DFT results

1. VSi2 (vanadium disilicide) (P6222, no. 180), freestanding nanowire (growth direction [2-1-10], diameter 0.65 nm), 12 atoms/cell, cell formula V4Si8: PBEsol on rescaled r²SCAN geometries (remark: partly reconstructed from the ideal cut; functionals differ widely on its moments) highest atom-resolved magnetic moment 0.51 μB, minimum local magnetic moment (negative if antiparallel to the largest) -0.08 μB, net magnetic moment per 12-atom cell (sum of atomic moments) 0.77 μB
2. Co (cobalt) (P63/mmc, no. 194), (0001) cleavage with Ca replacing Co atoms at the fracture plane, Γ_Ca = 4.78 nm⁻² (1 per 4 primitive 2D cells), cell charge q = 0, cleaved between atomic planes spaced by 1.98 Å: PBEsol maximum atomic moment m_max at a rigid cleavage opening of 0.25 Å 1.67 μB, maximum atomic moment m_max at a rigid cleavage opening of 0.45 Å 1.73 μB, maximum atomic moment m_max at a rigid cleavage opening of 0.57 Å 1.75 μB, maximum atomic moment m_max at a rigid cleavage opening of 0.65 Å 1.76 μB, maximum atomic moment m_max at a rigid cleavage opening of 0.9 Å 1.79 μB, maximum atomic moment m_max at a rigid cleavage opening of 1.4 Å 1.81 μB